Computed values

| Compound | Case | Method | Remark | Result |
|---|---|---|---|---|
| bare Si(100) slab with p(2×2) dimer buckling | C atom (bonded to 2 H and 2 C; 3.0 Å above the adsorbate-free surface's top heavy atom) of intact adsorbed BuSH, coverage 0.85 per nm² | r²SCAN ΔSCF on r²SCAN+rVV10 geometries | not checked against measurements | core-level C 1s binding-energy shift (relative to C bonded to 2 H and 2 C in gaseous BuSH, 1.52 and 1.53 Å from its heavy neighbours) -0.17 eV; initial-state part of the C 1s shift (relative to C bonded to 2 H and 2 C in gaseous BuSH, 1.52 and 1.53 Å from its heavy neighbours) 1.32 eV; final-state (screening) part of the C 1s shift (relative to C bonded to 2 H and 2 C in gaseous BuSH, 1.52 and 1.53 Å from its heavy neighbours) -1.49 eV |
| α-quartz SiO₂(0001) surface at a geminal hydroxyl coverage of 9.7 nm⁻² | C atom (bonded to 3 H and Ga; one of 3 alike) of intact adsorbed GaMe3, coverage 0.70 per nm² | HSE06 ΔSCF on r²SCAN+rVV10 geometries | not checked against measurements | C 1s core-level shift relative to C bonded to 3 H and Ga in gas-phase GaMe3 -0.87 eV |
| α-Al₂O₃ | C–O complex (C_{Al}–Oᵢ), charge -3, atom: C with 2 O at 1.25 to 1.28 Å and 1 Al at 1.86 Å, part of the defect | PBEsol ΔSCF on r²SCAN geometries | such values missed their lab check; less sure, as charge may have moved towards the hole | C 1s BE shift referenced to the carbon-on-aluminum defect with charge +1 -5.86 eV |
| bare Ru(0001) | C atom (in C3NiO3; bonded to O and Ni, and to Ru of the surface; one of 2 alike) of the adsorbed product of the step Ni(CO)4 → Ni(CO)3* + CO*, coverage 0.99 per nm² | r²SCAN ΔSCF on r²SCAN+rVV10 geometries | not checked against measurements; the product may have lower forms | binding-energy shift ΔE_b of the C 1s photoemission peak after adding the work function of the surface without adsorbates, taking C attached to O and Ni in gas-phase Ni(CO)₄ as zero -3.35 eV; initial-state part of the C 1s shift (relative to C bonded to O and Ni in gaseous Ni(CO)4, after adding the adsorbate-free surface's work function) -0.07 eV; final-state (screening) part of the C 1s shift (relative to C bonded to O and Ni in gaseous Ni(CO)4, after adding the adsorbate-free surface's work function) -3.28 eV |
| bare monoclinic HfO2(001) | C atom (in C2H5O; bonded to 3 H and C) of reacted EtOH (split into C2H5O (on Hf) and H (on O)), coverage 0.95 per nm² | HSE06 ΔSCF on r²SCAN+rVV10 geometries | not checked against measurements; the surface is metastable, as it has a lower form; other products may be lower | core-level C 1s binding-energy shift (relative to C bonded to 3 H and C in gaseous EtOH) -0.45 eV |
| bare Mo(110) | C atom (bonded to 3 H and C) of intact adsorbed RuCpEt(CO)2, coverage 0.89 per nm² | r²SCAN ΔSCF on r²SCAN+rVV10 geometries | not checked against measurements | core-level C 1s binding-energy shift (relative to C bonded to 3 H and C in gaseous RuCpEt(CO)2, after adding the adsorbate-free surface's work function) -0.88 eV; initial-state part of the C 1s shift (relative to C bonded to 3 H and C in gaseous RuCpEt(CO)2, after adding the adsorbate-free surface's work function) 1.03 eV; final-state (screening) part of the C 1s shift (relative to C bonded to 3 H and C in gaseous RuCpEt(CO)2, after adding the adsorbate-free surface's work function) -1.91 eV |